a 4-layer stack of WSe2 in AbA BcB CaC AcA stacking, sites lettered from the bottom, anions in capitals; LDA (remark: not checked against measurements; the LDA lacks long-range dispersion); binding energy per interface between layers: 12.80 meV Å⁻²